First-principles data

HSE predicts that O_i near the a-HfO₂/a-SiO₂ interface (4.0 Å into the amorphous SiO2 from interface 1, bonded to 2 O at charge +2, bonded to 3 Hf at charge -2) (remark: one site in one model; a metastable level; the defect moves or rebonds away from this site; not converged with the cell's size; its depth differs with its charge; this method missed its lab check) has a (-1/-2) charge transition level above the a-HfO₂ VBM of 1.15 eV, an EC − Et (-1/-2, a-HfO₂) of 4.40 eV, a (-1/-2) charge transition level above the a-SiO₂ VBM of 1.94 eV and an EC − Et (-1/-2, a-SiO₂) of 5.54 eV.
HSE predicts that O_i near the a-HfO₂/a-Al₂O₃ interface (5.5 Å into the amorphous Al2O3 from interface 1, bonded to 1 Al + 1 O at charge +1, bonded to 3 Al at charge -2) (remark: one site in one model; not converged with the cell's size; this method missed its lab check) has a (0/-2) charge transition level above the a-HfO₂ VBM of 1.72 eV, an EC − Et (0/-2, a-HfO₂) of 3.83 eV, a (0/-2) charge transition level above the a-Al₂O₃ VBM of 1.66 eV and an EC − Et (0/-2, a-Al₂O₃) of 3.77 eV.
HSE predicts that a near-interfacial O vacancy in the HfO₂/GaAs(001) heterostructure (Ga-terminated substrate) (0.4 Å into the amorphous HfO2 from interface 2, the lower cation-terminated (001) face of GaAs against HfO2, at a site bonded to 2 Ga + 1 Hf) (remark: one site in one model; one charge is only metastable; this method missed its lab check) has a (0/-1) charge transition level above the a-HfO₂ VBM of 3.98 eV, an EC − Et (0/-1, a-HfO₂) of 1.58 eV, a thermodynamic charge-state transition energy (0/-2) from the valence band top of GaAs of 1.69 eV, a trap level (0/-2) below EC of GaAs of -0.45 eV, a (0/-2) charge transition level above the a-HfO₂ VBM of 3.89 eV and an EC − Et (0/-2, a-HfO₂) of 1.66 eV.
HSE06+D3(BJ) predicts that a Mo vacancy near the interface of amorphous HfO₂ on monolayer MoS₂ (3.1 Å into the monolayer MoS2 from interface 2, at a site bonded to 6 S) (remark: one site in one model; not converged with the cell's size; a broken-symmetry spin state; this method missed its lab check) has a (+3/+2) charge transition level above the a-HfO₂ VBM of 1.54 eV and an EC − Et (+3/+2, a-HfO₂) of 4.01 eV.